Task: estimate the r2SCAN+D3(BJ) result for BiAg2SbO2S2 [Imma] (remark: doubtful: the cell and its end members may not have kept one structure).
Answer: energy of mixing from AgBiOS and AgSbOS in the P4/nmm structure -16.39 meV/atom